crystal	symmetry	system	method	remark	result
Si	-	oxygen on a lattice site (O_{Si})	r²SCAN	-	O–Si nearest-neighbour bond length for charge -1 1.69 angstrom; displacement of O from the lattice site in charge state -1 1.22 angstrom
Cu	Fm-3m	free-standing 0.62 nm thick (111) film, 3 atomic layers, with 9 O atoms/nm² adsorbed in an ordered layer on the top face, 300 K, current along [10-1]	PBEsol on rescaled r²SCAN geometries	not checked against measurements; functionals differ widely on its moments	ballistic conductance divided by width (Gb/W) 6.19 G₀/nm; ballistic conductance per unit cross-sectional area 0.777 ×10¹⁵ S/m²; specific ballistic conductance (G/A) divided by its bulk value 0.656; ratio of electrical conductivity to that of the bulk for a common constant relaxation time 0.305; ballistic conductance normalised by that of the bare film for the same transport direction 0.589
the aqueous equilibrium [TiO(OH)4]²⁻ + H3PO4 ⇌ [Ti(PO4)(OH)3(H2O)]²⁻ + H2O	-	ligand, in any protonation state: phosphate	DLPNO-CCSD(T)/CBS//B3LYP-D4 plus ωB97M-V/SMD solvation with no outer waters	not checked against measurements, and ωB97M-V/SMD's mean absolute error on binding constants is 8.1 log units	logarithm of the equilibrium constant (log_10 K) at 25 °C 18.3
Te-doped m-ZrO2 (P21/c), 12.5 cat% Te	-	zero pressure, one Zr28Te4O64 SQS	r²SCAN	not checked against measurements	computed band gap Eg (counting any defect levels) 3.12 eV
reaction C2H2* → 2 CH* on Mo/N-terminated β-Mo2N(001)	-	-	r²SCAN+rVV10//rev-vdW-DF2	the same calculation in rev-vdW-DF2 missed its lab check	ETS − EIS, with the adsorbed reactant as initial state 1.62 eV; apparent activation energy relative to the gas-phase reactant -1.32 eV
the reaction cyclo[CH(O)CHCH2CH2CHCH]* → chd* + O* on Ir(111)	-	chd: 1,3-cyclohexadiene	RPBE//rev-vdW-DF2	-	ETS − EIS, with the adsorbed reactant as initial state 1.07 eV
bare Mo(110)	-	C atom (bonded to 2 H and 2 C; C-C 1.52 Å) of intact adsorbed BuNH2, coverage 0.89 per nm²	r²SCAN on r²SCAN+rVV10 geometries	the hole is probably overscreened in this small cell	C Bader charge (core-hole state, incl. hole charge) -1.07 e; ΔN_Bader of the adsorbate (core-hole state minus ground state, overestimates charge transfer) 0.35
(001)-oriented SrRuO3/P4mm-BaTiO3/SrRuO3 heterostructure with SrO-terminated electrodes under short-circuit boundary conditions	-	17 cation planes thick, ending in TiO2, cubic perovskite SrRuO3 strained to fit the film, abrupt single-domain model, with Zr in place of all the outermost cations at its top interface, polarized toward the top interface	r²SCAN+rVV10	not checked against measurements	zero-field P⊥ of the film-center structure 28.4 μC cm⁻²; electric flux density at the center of the film 27.5 μC cm⁻²; out-of-plane strain εzz in the middle of the film (vs. bulk at the same in-plane lattice constants) -0.5 %; average out-of-plane polar off-centering of cations relative to anions in the bulk 0.14 angstrom